- clean (001) face of HfO2 in the monoclinic phase, surface Hf atom (bonded to 4 O, and to O of the adsorbate; 0.8 Å below the adsorbate-free surface's top heavy atom) beside reacted iPrOH (split into C3H7O (on Hf) and H (on O)), 0.95 nm⁻² coverage: r²SCAN on r²SCAN+rVV10 geometries (remark: the surface is metastable, as it has a lower form; other products may be lower) Bader charge of Hf (ground state) 2.54 e, Bader charge of Hf (with the core hole, counting its charge) 2.69 e
- hexagonal La2O3, (Hf_La + N_O) complex, charge 0, on the O site with 4 La at 2.37 to 2.45 Å, atom: Hf with 1 N at 1.96 Å and 3 O at 2.02 Å, part of the defect: r2SCAN Bader charge of Hf (ground state) 2.33 e
- zircon-type HfSiO4, (Ti_Hf + V_O) complex, charge +2, atom: Hf with 7 O at 2.06 to 2.35 Å, 2.4 Å from the defect: r2SCAN Bader charge of Hf (ground state) 2.74 e, change in the Bader charge of Hf (from the perfect crystal) 0.00 e
- HfO2 (amorphous) contacted on both sides by Ti3AlC(001), Hf atom (bonded to 5 O at 2.04 to 2.14 Å and 1 F at 2.28 Å; bonded to the added F; 2.9 Å into the amorphous HfO2 from the electrode's outer plane) at F on O's site (1.8 Å into the amorphous HfO2 from the electrode's outer plane) in a stack: r2SCAN (remark: one small model of the interface; the stack's own moments are left out) Bader charge of Hf (ground state) 2.70 e, gain of electrons on the atom with a core hole (in the bands within about 1 eV of the Fermi level) 0.76
- Ge(111):H with a single H on every topmost Ge atom, Hf atom (in C6H18HfN3; bonded to 3 N, and to Ge of the surface) of the adsorbed product of the step Ge-H* + Hf(NMe2)4 → Ge-Hf(NMe2)3* + HNMe2, 0.80 nm⁻² coverage: r²SCAN on r²SCAN+rVV10 geometries (remark: the product may have lower forms) Bader charge of Hf (ground state) 2.15 e
- wurtzite AlN in P63mc, Hf on Al's site next to Y on Al's site, charge +1, atom: Hf with 5 N at 2.02 to 2.77 Å, part of the defect: r2SCAN Bader charge of Hf (ground state) 2.22 e